PET-OMat-S (machine-learned potential) predicts that C1 Ge3 (space group P63mc, No. 186) has an energy of formation of 0.56 eV/atom.
PBE gives Mo1 Si4 Ti1 (space group F222, No. 22) an energy of formation of -0.50 eV/atom.
r²SCAN predicts that Ag1 Br4 K1 Pd1 (space group Pmmm, No. 47) (remark: doubtful: it includes the strain energy of another functional's geometry) has an energy of formation of -0.93 eV/atom.
LDA predicts that In2 S1 Se1 (space group P-3m1, No. 164) (remark: doubtful: it includes the strain energy of another functional's geometry) has an energy of formation of -0.52 eV/atom.
PET-OMat-S+D3(BJ) (machine-learned potential) predicts that As3 Ga7 P1 Sb3 (space group P1, No. 1) has an energy of formation of -0.20 eV/atom.
PET-MAD-S 1.6 (machine-learned potential) gives Cu1 La2 Pd1 Sb4 (space group P-4m2, No. 115) an energy of formation of -0.90 eV/atom.
PBE gives Ge1 O8 Zr3 (space group P-4m2, No. 115) an energy of formation of -2.81 eV/atom.
PBE+U predicts that NaV4Cr3O12 (space group P1) has an energy of formation of -2.29 eV/atom.
r²SCAN gives H12CuSnN2O6 (space group P-1) (remark: doubtful: it includes the strain energy of another functional's geometry) an energy of formation of -0.88 eV/atom.
PET-OMat-S (machine-learned potential) predicts that C1 N3 V1 W3 (space group P3m1, No. 156) has an energy of formation of -0.43 eV/atom.
SevenNet-l3i5 (machine-learned potential) gives Ca1 O8 Sr3 (space group R-3, No. 148) an energy of formation of -1.86 eV/atom.
r²SCAN predicts that Al1 Bi2 O6 Ru1 (space group P4/mmm, No. 123) (remark: doubtful: it includes the strain energy of another functional's geometry) has an energy of formation of -1.53 eV/atom.
r²SCAN predicts that Li2WO4 (space group Fd-3m) (remark: doubtful: it includes the strain energy of another functional's geometry) has an energy of formation of -2.40 eV/atom. When Li2WO4 (trigonal, R-3) is measured, the formation enthalpy is -1604 kJ/mol.
r²SCAN predicts that Cd1 Cl1 Ni1 P1 (space group I-4m2, No. 119) (remark: doubtful: it includes the strain energy of another functional's geometry) has an energy of formation of -0.10 eV/atom.
rVV10 gives cupric sulfide (space group Pmmn, No. 59) (remark: doubtful: it includes the strain energy of another functional's geometry) an energy of formation of 0.00 eV/atom. In experiments on CuS (P63/mmc), the formation enthalpy is -53.1 kJ/mol (298 K).
r²SCAN predicts that wurtzite SiGe (space group P63mc) (remark: doubtful: it includes the strain energy of another functional's geometry) has an energy of formation of 0.04 eV/atom.
PET-OMat-S (machine-learned potential) predicts that N3 Nb1 Ta2 (space group P-6, No. 174) has an energy of formation of -1.14 eV/atom.
PBEsol predicts that Br5 Cd1 Cl1 Cs2 Sn1 (space group Amm2, No. 38) has an energy of formation of -1.38 eV/atom.
PBEsol predicts that Al2 Ba1 Hf1 O6 (space group Imm2, No. 44) (remark: doubtful: it includes the strain energy of another functional's geometry) has an energy of formation of -3.04 eV/atom.
PBE+D3(BJ) gives As3 Cu1 Mg4 (space group P-6m2, No. 187) (remark: doubtful: it includes the strain energy of another functional's geometry) an energy of formation of -0.18 eV/atom.
PBEsol predicts that Al2 Li1 Na1 S4 (space group C2221, No. 20) has an energy of formation of -1.22 eV/atom.
LDA predicts that Al1 Ga3 Sb4 (space group R3m, No. 160) has an energy of formation of -0.12 eV/atom.
PBE gives Mo1 O12 W3 (space group I4mm, No. 107) (remark: doubtful: it includes the strain energy of another functional's geometry) an energy of formation of -2.09 eV/atom.
PET-OMAD-S (machine-learned potential) predicts that Ga1 Si1 (space group I-4m2, No. 119) has an energy of formation of 0.19 eV/atom.
PET-OMAD-S (machine-learned potential) predicts that Hf1 Zr3 (space group P-6m2, No. 187) has an energy of formation of 0.00 eV/atom.
LDA gives Hf1 O6 Ru1 Sr2 (space group P4/mbm, No. 127) an energy of formation of -3.01 eV/atom.
PBEsol predicts that Al6 Mo1 O12 (space group R-3, No. 148) has an energy of formation of -2.78 eV/atom.
PBE+D3(BJ) predicts that Mo1 S3 Se1 Ti1 (space group P3m1, No. 156) has an energy of formation of -1.05 eV/atom.
PBE gives Hf1 Mo1 Si4 Zr2 (space group Pm, No. 6) (remark: doubtful: it includes the strain energy of another functional's geometry) an energy of formation of -0.71 eV/atom.
PET-OMAD-S (machine-learned potential) predicts that As1 P1 Sn1 Zn1 (space group I212121, No. 24) has an energy of formation of -0.16 eV/atom.
r²SCAN gives O4 Si1 Sn1 (space group P-3m1, No. 164) (remark: doubtful: it includes the strain energy of another functional's geometry) an energy of formation of -2.04 eV/atom.
MACE-MPA-0 (machine-learned potential) predicts that Bi2 Te1 (space group P4/nmm, No. 129) (remark: doubtful: it includes the strain energy of another functional's geometry) has an energy of formation of 0.08 eV/atom.